First-principles data

Crystal; Symmetry; Case; Functional; Computed band gap [eV]
MgCuP(001) surface; P4/nmm; slab thickness = 12.2 Å; sX-LDA; 0.5
Pd8AuSn2; C2/m; -; DFT-HSE06; 0.0